Calculated properties

Q: What does r²SCAN+rVV10 give for a neutral missing sodium atom in BiAuNa2 (P63/mmc, hexagonal)?
A: The energy of a vacancy of the least electronegative element is 0.51 eV and the change of the net moment by a vacancy is 0.00 μB.